Computed values

Sc3Hf2N4 in R-3m, +1% uniaxial strain along [0001] by r2SCAN-L => near-Fermi-level density of states (DOS, window half-width ≈ 0.2 eV) 0.331 states/eV per atom
B19 VPt in Pmma by LDA => near-Fermi-level density of states (DOS, window half-width ≈ 0.2 eV) 0.939 states/eV per atom, Fermi velocity averaged over the Fermi surface 3.275 10⁵ m/s
Ca2W2N5 in C2/m, +3% shear strain between [010] and [001] by PBEsol => near-Fermi-level density of states (DOS, window half-width ≈ 0.2 eV) 0.193 states/eV per atom, strain energy per atom 2.296 meV per atom, τ 1.686 GPa
LaFeSi3 in I4mm by PBEsol => near-Fermi-level density of states (DOS, window half-width ≈ 0.2 eV) 0.450 states/eV per atom
W2CoAg in Pmm2, at 8 GPa by revTPSS => near-Fermi-level density of states (DOS, window half-width ≈ 0.2 eV) 0.791 states/eV per atom, Fermi velocity averaged over the Fermi surface 3.359 10⁵ m/s
Ca5Au4Ga in P4/mmm, on the lattice of Ca5Au4Mg by rSCAN (remark: doubtful) => near-Fermi-level density of states (DOS, window half-width ≈ 0.2 eV) 0.677 states/eV per atom
vanadium selenide (V5Se4) in I4/m, #87, at 8 GPa by PBEsol => near-Fermi-level density of states (DOS, window half-width ≈ 0.2 eV) 0.644 states/eV per atom
Pb2CdTe3 in I4/mmm, on the lattice of Hg2CdTe3 by HSE06 => near-Fermi-level density of states (DOS, window half-width ≈ 0.2 eV) 0.069 states/eV per atom
cobalt platinum nickel silicide (CoPtNiSi3) in Pmm2, #25, -1.2% uniaxial strain along [100] by AM05 => near-Fermi-level density of states (DOS, window half-width ≈ 0.2 eV) 0.549 states/eV per atom
MnFeCoNi5 intermetallic in Amm2, #38 by LDA => near-Fermi-level density of states (DOS, window half-width ≈ 0.2 eV) 1.024 states/eV per atom, near-E_F spin polarization -10.86 %, highest spin moment of any atom 2.983 μB
tantalum telluride (TaTe2) in Fmm2, #42 by LDA => near-Fermi-level density of states (DOS, window half-width ≈ 0.2 eV) 0.910 states/eV per atom, Fermi velocity averaged over the Fermi surface 2.667 10⁵ m/s
MgTi3Cu4 intermetallic in R-3m, #166 by PBEsol+SOC => near-Fermi-level density of states (DOS, window half-width ≈ 0.2 eV) 0.894 states/eV per atom, highest spin moment of any atom 0.647 μB, largest magnitude of the atomic orbital moment μ_L 0.005 μB